First-principles data

Q: What does PBE give for a Ga substitutional on Hg in a sheet of HgSO4 (1 in 4)?
A: The ΔE_sub is -2.5 eV.